With r2SCAN, we obtain for ZnBeS2 (No. 115) a dNN(Be–S) of 2.14 angstrom and a dNN(Zn–S) of 2.31 angstrom. With r2SCAN, we obtain for CaAg4ZnIn2 (No. 166) a dNN(Ag–Zn) of 2.62 angstrom, a dNN(Ag–In) of 2.75 angstrom and a dNN(Ca–Ag) of 3.18 angstrom. Calculations on ZrMn2BC (No. 63) with r2SCAN yield a dNN(Mn–C) of 1.85 angstrom, a dNN(Mn–B) of 2.16 angstrom and a dNN(Zr–C) of 2.38 angstrom. Calculations on ScHf2Ni2 (No. 127) with r2SCAN yield a NN Ni–Ni separation of 2.60 angstrom, a dNN(Hf–Ni) of 2.68 angstrom and a dNN(Sc–Ni) of 2.89 angstrom. With r2SCAN+rVV10, we obtain for C8H2ClIN2S2Se2 (No. 7) a dNN(C–I) of 2.08 angstrom. With r2SCAN, we obtain for Ti2InN (No. 166) a dNN(Ti–N) of 2.09 angstrom and a dNN(Ti–In) of 2.98 angstrom. With r2SCAN, we obtain for NaSr2GaP3 (No. 12) a NN P–P separation of 2.25 angstrom, a dNN(Ga–P) of 2.37 angstrom, a dNN(Na–P) of 2.72 angstrom and a dNN(Sr–P) of 3.02 angstrom. Calculations on CdV2O6 (No. 12) with r2SCAN yield a dNN(V–O) of 1.63 angstrom and a dNN(Cd–O) of 2.23 angstrom. Calculations on GeWF6 (No. 148) with r2SCAN+U yield a dNN(W–F) of 1.98 angstrom and a dNN(Ge–F) of 2.24 angstrom. With r2SCAN, we obtain for Sr2AgNpO6 (No. 12) a dNN(Np–O) of 1.97 angstrom, a dNN(Ag–O) of 2.14 angstrom and a dNN(Sr–O) of 2.47 angstrom. With r2SCAN, we obtain for TiRh6Ga (P4/mmm) a NN Rh–Rh separation of 2.68 angstrom, a dNN(Rh–Ga) of 2.69 angstrom and a dNN(Ti–Rh) of 2.70 angstrom. Calculations on Sc3Ga2 (No. 127) with r2SCAN yield a NN Ga–Ga separation of 2.54 angstrom and a dNN(Sc–Ga) of 2.84 angstrom. Calculations on Zr3Cu3C (No. 227) with r2SCAN yield a dNN(Zr–C) of 2.27 angstrom and a NN Cu–Cu separation of 2.56 angstrom. Calculations on Ti2MnCoPt2Ga2 (P-4m2) with r2SCAN yield a dNN(Ti–Co) of 2.63 angstrom, a dNN(Ti–Pt) of 2.63 angstrom, a dNN(Co–Ga) of 2.64 angstrom, a dNN(Pt–Ga) of 2.64 angstrom and a dNN(Mn–Ga) of 2.66 angstrom. With r2SCAN, we obtain for HfTi4Mn (No. 12) a dNN(Ti–Mn) of 2.40 angstrom and a dNN(Hf–Mn) of 2.76 angstrom. With r2SCAN, we obtain for Ba2Au2Ga (C2/m) a dNN(Au–Ga) of 2.58 angstrom, a dNN(Ba–Au) of 3.36 angstrom and a dNN(Ba–Ga) of 3.43 angstrom. With r2SCAN+rVV10, we obtain for Gd2Cl5 (No. 11) a dNN(Gd–Cl) of 2.74 angstrom. With r2SCAN+rVV10, we obtain for K2La2PaSe6 (No. 12) a dNN(Pa–Se) of 2.87 angstrom, a dNN(La–Se) of 3.01 angstrom and a dNN(K–Se) of 3.32 angstrom. Calculations on Mg4ZnGa3 (No. 123) with r2SCAN yield a dNN(Mg–Ga) of 2.86 angstrom and a dNN(Mg–Zn) of 2.86 angstrom. Calculations on Y3SeS2 (No. 71) with r2SCAN yield a dNN(Y–S) of 2.74 angstrom and a dNN(Y–Se) of 2.80 angstrom. Calculations on Rb2Sr(CO3)2 (No. 166) with r2SCAN yield a dNN(C–O) of 1.29 angstrom, a dNN(Sr–O) of 2.48 angstrom and a dNN(Rb–O) of 2.96 angstrom. With r2SCAN+rVV10, we obtain for WMo3Se2S6 (No. 187) a dNN(Mo–S) of 2.41 angstrom, a dNN(W–S) of 2.41 angstrom and a dNN(Mo–Se) of 2.51 angstrom. Calculations on CePu2Br6 (No. 12) with r2SCAN+rVV10 yield a dNN(Pu–Br) of 2.95 angstrom and a dNN(Ce–Br) of 3.00 angstrom. With r2SCAN, we obtain for Sr3MgZn3 (No. 63) a NN Zn–Zn separation of 2.66 angstrom, a dNN(Mg–Zn) of 2.92 angstrom and a dNN(Sr–Zn) of 3.28 angstrom. With r2SCAN+rVV10, we obtain for C24H24I6N12O2 (No. 2) a dNN(H–O) of 1.03 angstrom, a dNN(C–H) of 1.08 angstrom, a dNN(C–N) of 1.33 angstrom, a dNN(H–I) of 2.92 angstrom and a NN I–I separation of 2.94 angstrom. Calculations on K2Ni(CO3)(PO4) (P21/m) with r2SCAN+U yield a dNN(C–O) of 1.23 angstrom, a dNN(P–O) of 1.54 angstrom, a dNN(Ni–O) of 1.91 angstrom and a dNN(K–O) of 2.54 angstrom. With r2SCAN, we obtain for Cs3MoReO8 (No. 160) a dNN(Re–O) of 1.72 angstrom, a dNN(Mo–O) of 1.77 angstrom and a dNN(Cs–O) of 3.00 angstrom. Calculations on SrSn2Se4 (No. 62) with r2SCAN+rVV10 yield a dNN(Sn–Se) of 2.51 angstrom and a dNN(Sr–Se) of 3.05 angstrom. With r2SCAN, we obtain for La3BC2F2 (No. 62) a dNN(B–C) of 1.50 angstrom, a dNN(La–C) of 2.46 angstrom and a dNN(La–F) of 2.54 angstrom. Calculations on Sc3RuSi3 (No. 62) with r2SCAN yield a dNN(Ru–Si) of 2.37 angstrom, a NN Si–Si separation of 2.43 angstrom and a dNN(Sc–Si) of 2.70 angstrom. With r2SCAN, we obtain for Ba5RhAu (No. 15) a dNN(Ba–Rh) of 2.86 angstrom and a dNN(Ba–Au) of 3.16 angstrom. Calculations on Sc2Br3 (No. 12) with r2SCAN+rVV10 yield a dNN(Sc–Br) of 2.64 angstrom.